Compound & Space group & Method & Calculated bandgap energy [eV] \\
\hline
Sc2CuAl & P4/mmm & r2SCAN meta-GGA & 0.0 \\
CoF3 & R-3c & WC & 0.0 \\